Task: estimate the r2SCAN ΔSCF on r2SCAN+rVV10 geometries result for a C atom (in a molecule with no bond to the surface; bonded to O and 2 C; one of 4 alike) of intact adsorbed Pd(acac)2 on α-cristobalite SiO2(101) with 4.9 single silanols per nm² (coverage 0.61 per nm²) (remark: not checked against measurements).
Answer: core-level C 1s binding-energy shift (relative to C bonded to O and 2 C in gaseous Pd(acac)2) 0.61 eV, initial-state part of the C 1s shift (relative to C bonded to O and 2 C in gaseous Pd(acac)2) 1.18 eV and final-state (screening) part of the C 1s shift (relative to C bonded to O and 2 C in gaseous Pd(acac)2) -0.57 eV

Task: estimate the HSE06 ΔSCF result for a C atom (bonded to 4 Si at 1.83 to 1.90 Å; 2.2 Å from the defect's centre; 4.0 Å into the 4H-SiC from the interface at the Si face (0001) of 4H-SiC) at interstitial H (charge -1; 2.5 Å into the 4H-SiC from the interface at the Si face (0001) of 4H-SiC) in a stack of nitrided SiO2 film on the polar 4H-SiC surfaces (remark: atoms' shifts narrowly missed their lab check; one small model of the interface).
Answer: C 1s core-level shift relative to the same atom in the defect-free structure -0.75 eV

Task: estimate the r2SCAN ΔSCF on r2SCAN+rVV10 geometries result for a C atom (bonded to 3 H and Zn, and to Hf of the surface) of intact adsorbed ZnMe2 on hydroxylated m-HfO2(-111) with terminal and bridging OH coverages of 2.3 and 2.3 nm⁻² (surface concentration Γ = 0.76 nm⁻²) (remark: not checked against measurements).
Answer: core-level C 1s binding-energy shift (relative to C bonded to 3 H and Zn in gaseous ZnMe2) -0.85 eV, initial-state part of the C 1s shift (relative to C bonded to 3 H and Zn in gaseous ZnMe2) 0.60 eV and final-state (screening) part of the C 1s shift (relative to C bonded to 3 H and Zn in gaseous ZnMe2) -1.45 eV